r²SCAN run on Ge7C (space group P3m1), -0.8% biaxial strain in the (0001) plane finished: cell parameter a = 3.795 Å, c = 12.71 Å, mass density = 5.448 g/cm^3, nearest-neighbor distance averaged over all atoms = 2.273 Å, shortest bond length from C to its first coordination sphere = 2.013 Å, longest C bond length in the first coordination shell = 2.265 Å
SevenNet-0 (machine-learned potential) run on Ta2CaSrO6 (space group Amm2) finished: lowest q = 0 optical phonon frequency ν_opt (minus sign if imaginary) = 66.12 cm^-1